Calculated properties

Q: What does r2SCAN give for Ni2RuRe3O11F (Cm)?
A: The ρ_calc is 8.59 g/cm³, the decomposition energy (negative if stable) is 87 meV/atom, the cohesive energy E_c is 5.44 eV per atom and the Fermi-level density of states is 0.12 per eV per atom.

Task: estimate the r2SCAN result for Lu₂Ca₂LiNaSi₂O₈F₄(101) surface (Fdd2).
Answer: specific surface energy 0.90 J m-2